First-principles data

Formula  Space group  System  Theory  Remark  A_iso(¹⁹⁷Au) [MHz]  Dipolar part T of the ¹⁹⁷Au hyperfine coupling (A∥ = a_iso + 2T) [MHz]
C  Fd-3m  substitutional Au dopant, charge +1, spin 1, about C3v symmetry, nucleus: Au with 7 C at 1.90 to 2.52 Å, part of the defect and with the most spin  r²SCAN on HSE06 geometries  transition-metal guests' couplings missed their lab check; the orbital term is left out, and may be large  -75.2  -20.6